Task: estimate the rigid-ion Morse (force field) result for MgTiGe2O7 in C2.
Answer: softest optical mode frequency at q = 0 (negative if unstable) -29.33 1/cm

Task: estimate the PBEsol result for Al4GaY2Si in Amm2, no. 38.
Answer: softest optical mode frequency at q = 0 (negative if unstable) 124.4 1/cm

Task: estimate the MACE-MPA-0 (machine-learned potential) result for calcium pyroniobate in C2/m, no. 12.
Answer: softest optical mode frequency at q = 0 (negative if unstable) 80.04 1/cm

Q: What does MACE-MPA-0 (machine-learned potential) give for Zr3Co2Cu in P4/mmm?
A: The softest optical mode frequency at q = 0 (negative if unstable) is 46.36 1/cm.

Q: What does PBEsol give for Sn6CoLa in P4/mmm, no. 123?
A: The softest optical mode frequency at q = 0 (negative if unstable) is -27.37 1/cm.

Q: What does PET-OMAD-S (machine-learned potential) give for TlZn2Y in Cmcm, no. 63?
A: The softest optical mode frequency at q = 0 (negative if unstable) is 62.35 1/cm.

Task: estimate the PBEsol result for KBrF2 in R-3m.
Answer: softest optical mode frequency at q = 0 (negative if unstable) 96.35 1/cm

Task: estimate the rigid-ion Morse (force field) result for SnCa3O5 in I4/mcm, no. 140.
Answer: softest optical mode frequency at q = 0 (negative if unstable) -171.4 1/cm